Compound & System & Theory & Remark & Binding energy to a neighbouring Mo vacancy (positive if they attract) [eV] & Activation energy of the vacancy hop relative to Mo's own (barrier difference less binding) [eV] \\
\hline
Mg substituting for Mo in amorphous MoN & mean over sites & RPBE on r2SCAN geometries & not checked against measurements; a learned potential made the glass; only 1 site gave a value; sites were chosen for an easy hop of the host's atom & 0.61 & -1.60 \\